Computed values

## the reaction Ta(N(CH3)2)5(g) + 3 AlH3(N(CH3)3)(g) → Al3Ta(s) + 3 N(CH3)3(g) + 5 CH3NCH2(g) + 7 H2(g)
optB88-vdW//rev-vdW-DF2 results
remark: this method missed its lab check, putting depositions too far uphill
electronic reaction energy: 6.60 eV
reaction free energy with each gas at 1 bar (200 °C): -1.67 eV
reaction free energy with each gas at 1 bar (300 °C): -3.17 eV
reaction free energy with each gas at 1 bar (400 °C): -4.68 eV

## reaction 2 Al(CH3CH(CH2)CH3)3(g) + Ir(C2H4)2Cp(g) → IrAl(s) + AlCp(g) + 6 CH3C(CH2)CH3(g) + 2 C2H4(g) + 3 H2(g)
RPBE//rev-vdW-DF2 results
remark: this method missed its lab check, putting depositions too far uphill
electronic reaction energy: 1.30 eV
reaction free energy with each gas at 1 bar (200 °C): -6.07 eV
reaction free energy with each gas at 1 bar (300 °C): -7.39 eV
reaction free energy with each gas at 1 bar (400 °C): -8.72 eV

## the reaction 2 Al3Ti(s) + AlH(CH3)2(g) → 2 TiC(s) + 7 Al(s) + 7/2 H2(g)
RPBE//rev-vdW-DF2 results
remark: this method missed its lab check, putting depositions too far uphill
electronic reaction energy: 0.67 eV
reaction free energy with each gas at 1 bar (200 °C): -0.97 eV
reaction free energy with each gas at 1 bar (300 °C): -1.21 eV
reaction free energy with each gas at 1 bar (400 °C): -1.44 eV

## the reaction Rh(C2H4)2Cp(g) + 5/2 CH3CH(CH3)OH(g) → Rh(s) + 5/2 CH3C(CH3)O(g) + 9/2 C2H4(g)
rev-vdW-DF2 results
remark: this method missed its lab check, putting depositions too far uphill
electronic reaction energy: 2.03 eV
reaction free energy with each gas at 1 bar (200 °C): -1.25 eV
reaction free energy with each gas at 1 bar (300 °C): -1.86 eV
reaction free energy with each gas at 1 bar (400 °C): -2.46 eV